First-principles data

At the GGA-PBEsol level, the (010) surface of PbSnS2 [Amm2] (10.2 Å film) shows a surface energy σ of 0.44 J m⁻².